Zr5Ti7O24 (Pc), neutral point defect V_Ti, Ti-rich chemical potentials / r2SCAN / ΔE_f 13.42 eV